Computed values

## monoclinic (P21/c) Hf0.5Zr0.5O2 where Gd and Ti occupy 6.25% and 3.12% of the cation sites and compensating vacancies occupy 1.56% of the O sites, stress-free, one quasi-random Zr15Hf14Gd2TiO63 cell
DFT-r2SCAN results
remark: not checked against measurements
one third of the trace of the optical dielectric tensor: 4.68

## atomic H coadsorbed with Cp on Ir(211) (Cp preadsorbed at 2.2 per nm²), 1.82 nm² cell
optB88-vdW//rev-vdW-DF2 results
remark: the same calculation in rev-vdW-DF2 missed its lab check on clean surfaces; the clean surface's cell may differ in width
ΔE_ads relative to the clean surface (positive = weaker adsorption): 0.13 eV

## baddeleyite-type HfO2, Sr_Hf-V_O, on the O site with 3 Hf neighbours at a mean 2.08 Å, net spin 0 μB at charge +2 and 1 μB at charge +1, in a metastable form at charge +1
HISS results
remark: one charge is never the lowest (negative U)
configuration-coordinate difference ΔQ between the q = +2 and q = +1 equilibrium geometries: 3.59 amu^½ Å
maximum atomic displacement between charge states +2 and +1: 0.31 Å

## Pbcn-phase HfO2 with Sn substituting 6.25% of the cations, clamped to the polar phase's (001) plane at 0% biaxial strain, in its own lowest orientation, one quasi-random Hf30Sn2O64 cell
r2SCAN+rVV10 results
remark: not checked against measurements
minimum pseudocubic lattice parameter: 5.015 Å
intermediate pseudo-cubic cell parameter: 5.235 Å
length of the longest pseudocubic cell edge: 5.611 Å

## fluorinated β-Ga2O3(010), with 11.6 F per nm², ligand transfer F* + GeCl4 → Cl* + GeFCl3, which hands Cl to a top Ga atom (originally bonded to 3 F and 2 O), 1.37 nm² cell
rev-vdW-DF2//r2SCAN+rVV10 results
remark: not checked against measurements; the surface is metastable, as it has a lower form
energy of the most strongly bound state found relative to the separated reactants: -1.02 eV

## HF-mediated Si–N bond cleavage in the Si(NH2)2(OH)-NHSiH3 cluster model of SiN_x in water, 2 further explicit waters, etchant at 1 mol/L, an alternative to the lowest path found, associative path
r2SCAN-D4/SMD//B3LYP-D4 results
remark: this method missed its lab check; ωB97M-V's Si-N barriers are far below those from measured etch rates
largest free energy barrier at 25 °C measured from the reactants or any preceding minimum: 69.6 kJ/mol

## bare α-Al2O3(0001), reaction SiH(NMe2)3 → SiH(NMe2)2* + NMe2* (dissociative adsorption), 1.37 nm² cell
HSE06-D3(BJ)//r2SCAN+rVV10 results
calculated thin-slab band gap including surface states before the reaction: 6.16 eV
highest occupied level of the slab relative to the vacuum level before the reaction: -7.44 eV
position of the initial slab's lowest empty electronic state relative to E_vac: -1.28 eV
calculated thin-slab band gap with surface states for the activated complex: 5.36 eV

## ordered In0.125Al0.875N [Cm], Sr_In, an ordered alloy, with chemical potentials relative to the elements of -2.06 eV for Sr and 0 eV for In
r2SCAN with HSE06 band edges results
remark: not checked against measurements
ΔEf(q = +1) with the Fermi energy at the VBM: 3.72 eV
ΔEf(q = -1) with the Fermi energy at the VBM: 6.34 eV
midgap formation energy: 4.08 eV

## 4H-SiC [P63mc], F on C's site next to N on C's site, 4H polytype, charge -1, C1 symmetry, atom: the defect's N, with 3 Si as neighbours
DFT-r2SCAN results
largest wavenumber from the one-atom partial Hessian (rest of the lattice frozen): 822 cm⁻¹
Einstein-oscillator wavenumber ν̃_E for one atom vibrating along its second-stiffest axis in an otherwise rigid lattice: 711 cm⁻¹
Einstein-oscillator wavenumber ν̃_E for one atom vibrating along its axis of smallest force constant in an otherwise rigid lattice: 504 cm⁻¹

## a free-standing (0001) film of 6 cation layers cut from wurtzite (P63mc) GaN, 2×2 cell, with 1 × (F⁻ added on the positive face and H⁺ added on the negative face) per 35 Å² cell
r2SCAN+rVV10 results
remark: not checked against measurements; the relaxation didn't fully converge; without spin, though a triplet is lower in r2SCAN+rVV10; it may have no barrier to the lower form; only metastable
mean bond length of F bound to 1 cation at the polarization's positive face: 1.78 Å
mean Bader atomic charge of F with cation coordination number 1 at the polarization's positive end face: -0.77 e
average M–N_4c bond length on the positive polar face: 1.96 Å
average Bader charge of 4-fold coordinated N on the positive polar surface: -1.58 e

## reaction Ti(CH3CH(CH3)O)4* → Ti(CH3CH(CH3)O)3(CH3C(CH3)O)* + H* on Si-terminated C54-TiSi2(111) precovered with 8.8 Si per nm², 1.82 nm² cell
RPBE//rev-vdW-DF2 results
remark: the barrier may be too high, as the path starts above the reactants' lowest state; the search may have missed a lower arrangement of the layer; it binds differently on the clean surface
transition-state destabilization relative to the clean surface, both energies referenced to the gas (positive = less stable): -0.06 eV

## shorted FeCAP made of (001)-oriented Pca21 Hf0.5Zr0.5O2 and (111)-oriented, titanium-terminated TiN electrodes, 8 cation planes thick, ordered alloy, rock-salt TiN strained to fit the film, abrupt single-domain model, polarization counted from cubic fluorite, with 1 O removed for each outermost cation at its top interface, at the bottom electrode
LDA on r2SCAN+rVV10 geometries results
remark: the same calculation in r2SCAN+rVV10 missed its lab check; a band edge is near the Fermi level in r2SCAN+rVV10, so carriers may spill into the film; electrons in the film probably pin an interface's barrier; includes any change in the interface's bonding
change in electron barrier height on polarisation reversal (pointing away from the electrode minus towards it): 0.35 eV

## In-Ga-Zn oxide (amorphous, 3:1:1 metal atomic ratio), O atom (bonded to 2 In, 1 Ga and 1 Zn; 2.55 Å from the defect) at an O vacancy holding one H (charge +1; as H on metal; the missing O was bonded to 2 In, 1 Ga and 1 Zn; nearest metals Ga at 1.7 Å, In at 2.2 Å, In at 2.3 Å, Zn at 2.7 Å and Ga at 3.2 Å)
DFT-r2SCAN results
remark: such values missed their lab check; a learned potential made the glass; includes a lasting rearrangement of the glass
electric quadrupole coupling constant C_Q of the O-17 nucleus: 3.21 MHz
asymmetry parameter of the nuclear quadrupole interaction: 0.67

## tetragonal SrTiO3 [I4/mcm], Rh on Ti's site, charge 0, spin 1/2, about C1 symmetry
PBEsol on HSE06 geometries results
remark: some of the distortion may be the host's own
total net spin on oxygen atoms: 0.46 electrons
total net spin on rhodium atoms: 0.53 electrons
total net spin on strontium atoms: 0.01 electrons
total net spin on titanium atoms: 0.00 electrons

## pristine MgO(100), surface O atom (bonded to 4 Mg, and to W of the adsorbate; 0.5 Å above the adsorbate-free surface's top heavy atom) beside intact adsorbed W(NtBu)2(NMe2)2, coverage 0.57 per nm²
r2SCAN on r2SCAN+rVV10 geometries results
Bader effective charge of oxygen in the ground state: -1.54 e
final-state Bader charge of O, including the core-hole charge: -0.92 e

## oxygen vacancy (V_O) in the vicinity of the Al2SiO5/GaN(0001) interface, 5.0 Å into the amorphous Al2SiO5 from interface 1, the Ga face, (0001), of GaN against Al2SiO5, total charge 0, reaction: the O vacancy + H2 → 2 H on its cations
r2SCAN+rVV10 results
remark: one path at one site in one model; may include a change elsewhere in the stack; not checked against measurements
ETS − EIS: 1.71 eV
reverse activation energy: 2.34 eV
energy difference between final and initial states, E_f − Ei: -0.64 eV

## fluorinated m-ZrO2(-111), F areal density 18.0 × 10¹⁴ cm⁻², top Zr atom (originally bonded to 6 F; already out on the surface, 6.4 Å from its lattice site) carrying 1 SCH3 (the surface has 1 F fewer), in a rebuilt form of the surface, 1.33 nm² cell
r2SCAN+rVV10 results
remark: the surface has many rebuilt forms, and lower ones may exist; the surface is metastable, as it has a lower form
net Bader charge on the Zr atom: 2.70 e
net Bader charge of all ligands: -0.46 e
outward displacement of the Zr atom: -1.34 Å
shortest Zr–surface bond length: 2.12 Å
Nb(Zr–surface), remaining: 3

## bixbyite In2O3 [Ia-3], Rh_In, on the In site with 6 O neighbours at a mean 2.18 Å, net spin 2 μB at charge +2 and 1 μB at charge +1
HISS results
remark: the carrier changes its orbital on the way; the host also self-traps holes; such barriers missed their lab check, and real ones can be far lower
non-radiative hole-capture barrier by Marcus theory, starting from charge state +1: 0.03 eV

## the reaction NH3* + O* → NH2* + OH* on Si-terminated ZrSi2(021) (axes c < a < b)
harmonic transition-state theory on RPBE//rev-vdW-DF2 results
200 °C forward rate constant per site at unit coverages, log10(k/s⁻¹): 7.7
300 °C forward rate constant per site at unit coverages, log10(k/s⁻¹): 8.5
400 °C forward rate constant per site at unit coverages, log10(k/s⁻¹): 9.0
log10(k_rev/s⁻¹) at 300 °C, per site at unit coverages: 4.7

## clean Si(001)-(2×1) surface, band of the symmetric stretch of H bonded to Ge and Si (one mode per cell) at the reacting site after the step Ge2H6(g) → Ge2H5* + H* (at the two atoms of one dimer (bare Ge and bare Ge)), 2.4 nm² cell
DFT-PBEsol results
remark: the product may have lower forms
harmonic wavenumber: 891 cm⁻¹

## Si dangling bond back-bonded to three Si atoms near the HfO2/Si(001) interface, 0.6 Å into the Si from interface 1, the upper (001) face of Si against HfO2, total charge -1, reaction: Si-H + H in a bond of the channel → bare Si + H2
HISS results
remark: one path at one site in one model; the same calculation in HSE06 missed its lab check
ETS − EIS: 1.06 eV

## elementary step Si3H8* → SiH3SiH2* + SiH3* over Ni/Si-terminated NiSi(111) at an iPr-dad precoverage of 0.6 per nm², 1.54 nm² cell, iPr-dad: 1,4-diisopropyl-1,4-diazabutadiene
RPBE//rev-vdW-DF2 results
remark: an adsorbed state may be short-lived; a lower path, on which other bonds change too, may exist; the reactant is unbound in this method, so this means little
reaction barrier measured from the adsorbed reactant: 0.89 eV

## amorphous In-Ga oxide (In:Ga = 2:1), O atom (bonded to 3 In and 1 Ga; 3.48 Å from the defect) at interstitial H (charge +1; as a hydroxyl; nearest metals In at 2.5 Å, In at 2.7 Å, Ga at 2.7 Å, In at 2.7 Å and In at 2.9 Å)
DFT-r2SCAN results
remark: not checked against measurements; a learned potential made the glass; without the cell's charged background, about 0.2 eV higher per unit of positive charge; with the core hole its sign may differ
O 1s binding energy shift without final-state effects, relative to the O average in the defect-free film: 0.12 eV
initial-state oxygen 1s core-electron binding energy minus that of the same atom without the defect: -0.01 eV

## the gas-phase ligand exchange SiHCl(CH3)2 + BH3 → SiH2ClCH3 + BH2CH3
transition-state theory with Eckart tunneling on ωB97M-V//ωB97X-D3(BJ) results
remark: not checked against measurements
log10 P_rxn (per collision, T = 100 °C, high-pressure limit): -12.8
log10 P_rxn (per collision, T = 200 °C, high-pressure limit): -11.2
log10 P_rxn (per collision, T = 300 °C, high-pressure limit): -10.2
log10 P_rxn (per collision, T = 400 °C, high-pressure limit): -9.4

## In-Ga-Zn oxide (amorphous, 5:1:3 metal atomic ratio), O atom (bonded to 3 In and 1 Zn; 3.59 Å from the defect) at interstitial H (charge -1; as a hydroxyl; nearest metals In at 2.5 Å, In at 2.5 Å, Zn at 2.5 Å, In at 2.6 Å and In at 2.7 Å)
DFT-r2SCAN results
remark: such values missed their lab check; a learned potential made the glass; it may ionize in a larger cell; metals trap two of the electrons, and in HSE06 such forms are almost never as stable as charge +1; includes a lasting rearrangement of the glass
electric quadrupole coupling constant C_Q of the O-17 nucleus: -2.47 MHz
asymmetry parameter of the nuclear quadrupole interaction: 0.14

## reaction Al(acac)I2* → Al(acac)I* + I* on Al/Cu-terminated η2-CuAl(001) (axes b < c < a), acac: acetylacetonate
r2SCAN+rVV10//rev-vdW-DF2 results
remark: the same calculation in rev-vdW-DF2 missed its lab check
reaction barrier measured from the adsorbed reactant: 0.10 eV
apparent activation energy relative to the gas-phase reactant: -2.42 eV

## amorphous In-Zn oxide (In:Zn = 1:2), Zn atom (bonded to 4 O at 1.92 to 2.08 Å) (the lower in coupling of 2 such), defect-free, quenched sample 3
r2SCAN with semicore states results
remark: such values missed their lab check; a learned potential made the glass
⁶⁷Zn NMR quadrupolar coupling parameter C_Q: 24.0 MHz

## the aqueous cleavage of the Si-Br bond of Si(SiH3)3-Br (a cluster model of silicon after a halogen's etch) by HF2⁻, 2 further explicit waters, etchant at 1 mol/L, associative path
PBE0-D3(BJ)/SMD//B3LYP-D4 results
remark: this method missed its lab check; rough, as its top isn't a saddle
largest free energy barrier at 25 °C measured from the reactants or any preceding minimum: 33.7 kJ/mol
log10 k (Eyring, per bond, k in s⁻¹, 25 °C, 1 M etchant): 6.9

## In-Ga-Zn oxide (amorphous, 2:1:3 metal atomic ratio), O atom (bonded to 1 In, 1 Ga and 2 Zn; 2.69 Å from the defect) at an O vacancy holding two H (charge 0; as two H on metals; the missing O was bonded to 3 In and 1 Zn; nearest metals In at 2.0 Å, Zn at 2.3 Å, In at 2.5 Å, In at 2.5 Å and Zn at 2.6 Å)
LAK on r2SCAN geometries results
remark: such values missed their lab check; a learned potential made the glass
electric quadrupole coupling constant C_Q of the O-17 nucleus: -2.43 MHz

## B interstitial diffusion within the plane of the Σ5 (310)[001] symmetric tilt GB in CsCl-type NiAl
DFT-PBEsol results
remark: not checked against measurements
segregation energy relative to the same defect in bulk NiAl (negative = favourable): -3.53 eV

## Si–N bond cleavage by aqueous H2PO4⁻ in the silicon nitride cluster model Si(NHSiH3)(OH)2-NHSiH3, 3 further explicit waters, etchant at 1 mol/L, associative path
B3LYP-D4/C-PCM results
remark: this method missed its lab check; ωB97M-V's Si-N barriers are far below those from measured etch rates
free energy rise between the two structures that determine the ωB97M-V barrier (25 °C): 57.1 kJ/mol

## ordered Ga0.75Al0.25P [P-43m], Mn_Ga, an ordered alloy
DFT-HSE06 results
remark: less sure for a partly filled d or f shell; a charge may not be stable; this method missed its lab check
(+/0) defect level above the top of the valence band: 0.02 eV
donor ionization energy (+/0): 2.27 eV